rhombohedral Cr1 O3 Ti1 [R32], +3% biaxial strain in the (0001) plane, other dimensions held
functional: GGA-PBE
net magnetization: 0.40 μB per atom